* VRe$_5$N$_3$ (P6$_3$mc, no. 186): r2SCAN density 16.97 g/cm³, energy above competing phases 7 meV/atom, cohesive energy 6.68 eV/atom, states at Fermi level 0.41 per eV per atom
* MgBe$_3$SiN$_4$ (P2$_1$/m, no. 11): r2SCAN density 3.12 g/cm³, energy above competing phases 96 meV/atom, cohesive energy 5.29 eV/atom
* Ni9Al8Si8 (F-43m): r2SCAN density 4.84 g/cm³, energy above competing phases 16 meV/atom, cohesive energy 4.85 eV/atom, states at Fermi level 0.35 per eV per atom
* ordered Sn$_{1.5}$Si$_{0.5}$O$_6$P (P1, no. 1): r2SCAN density 4.34 g/cm³, energy above competing phases 52 meV/atom, cohesive energy 5.26 eV/atom
* corundum-type In$_2$O$_3$ (R$\bar{3}$c, no. 167): r2SCAN density 7.23 g/cm³, energy above competing phases 21 meV/atom, cohesive energy 4.49 eV/atom [experiment: density 7.31 g/cm³ (rhombohedral); In2O3 (Ia-3): cohesive energy 4.46 eV per atom (heats of formation)]
* La$_3$AsN (R$\bar{3}$, no. 148): r2SCAN density 6.13 g/cm³, cohesive energy 5.09 eV/atom, states at Fermi level 0.64 per eV per atom
* Cd5Sn3Ge2N10 (Pna21): r2SCAN density 6.85 g/cm³, energy above competing phases 77 meV/atom, cohesive energy 3.51 eV/atom
* Re$_3$B (Cmcm, no. 63): r2SCAN density 19.20 g/cm³, energy above competing phases -25 meV/atom, cohesive energy 7.43 eV/atom, states at Fermi level 0.54 per eV per atom [experiment: density 19.36 g/cm³ (orthorhombic, theoretical density)]